Computed values

Task: estimate the r2SCAN result for the (110) facet of AlNaO2 in Cm, monoclinic (remark: may be polar).
Answer: surface formation energy 1.4 J/m2

Q: What does r2SCAN give for the (001) surface of BaLaPd4Ge2Si2 in P4/mmm?
A: The surface formation energy is 0.8 J/m2.